{"compound": "reaction Co(tmeda)Cl2* → Co(CH3N(CH2)CH2CH2N(CH3)CH3)Cl2* + H* on Si-terminated CoSi2(111)", "system": "tmeda: tetramethylethylenediamine", "method": "RPBE//rev-vdW-DF2", "remark": "this method puts whole depositions too far uphill", "reaction energy with each species adsorbed separately [eV]": 0.35}
{"compound": "surface reaction CCHCHCCHC* → CHCHCCHC* + C* on tetragonal MoSi₂(110) with a mixed molybdenum/silicon termination", "method": "rev-vdW-DF2", "remark": "not checked against measurements", "reaction energy with each species adsorbed separately [eV]": 0.46}
{"compound": "hydroxylated monoclinic HfO₂(1̄11) with 2.3 terminal and 2.3 bridging OH/nm²", "system": "reaction O-H* + VCl4 → O-VCl3* + HCl (first ligand exchange), 1.31 nm² cell", "method": "rev-vdW-DF2//r²SCAN+rVV10", "remark": "not checked against measurements", "reaction energy ΔE, separated reactants → separated products, at the most favorable site found [eV]": -1.66}
{"compound": "(011̄2) GaF₃ at the fivefold site", "system": "ligand transfer F* + SiCl3(CH3) → Cl* + SiFCl2(CH3), which hands Cl to a top Ga atom (originally bonded to 5 F), 2.01 nm² cell", "method": "ωB97M-V//r²SCAN+rVV10", "remark": "not checked against measurements; the ligand ends on another atom", "reaction energy from the most strongly bound state found to the separated products [eV]": 0.83}
{"compound": "*NiHCl → *NiCl + *H on NiAl(100) (Al-terminated)", "method": "r²SCAN+rVV10//rev-vdW-DF2", "remark": "this method puts whole depositions too far uphill", "reaction energy with each species adsorbed separately [eV]": 0.29}
{"compound": "Ta₃N₅ (amorphous)", "system": "reaction Ta-N + NH3 → Ta-NH2 + H-N of one molecule with one Ta-N bond, at one 1.97 Å bond picked for a low transition state, with the attacked Ta bonded to 5 N, and the leaving N to 3 Ta at angles of 100° and 135° to the bond", "method": "rev-vdW-DF2 on r²SCAN+rVV10 geometries", "remark": "the same calculation in r2SCAN+rVV10 missed its lab check on reaction energies; a learned potential made the glass; other bonds change too; the search is unsure in glasses with a metal; the attacked bond doesn't fully break", "reaction energy ΔE referenced to the isolated molecule and the bare glass, negative if favorable [eV]": -0.10}
{"compound": "unpassivated, adsorbate-free Si(001) surface, 2×1", "system": "reaction Al (adatom) + Si (top layer) → Al (top layer) + Si (adatom) (an adatom's exchange into the top layer), 2.36 nm² cell", "method": "r²SCAN+rVV10", "remark": "not checked against measurements; its electronic state is in doubt", "reaction energy (negative = exothermic) [eV]": 0.40}
{"compound": "reaction AlCpCl2* → AlCpCl* + Cl* on Al/Cu-terminated θ-CuAl2(101)", "method": "RPBE//rev-vdW-DF2", "remark": "this method puts whole depositions too far uphill", "reaction energy with each species adsorbed separately [eV]": -0.15}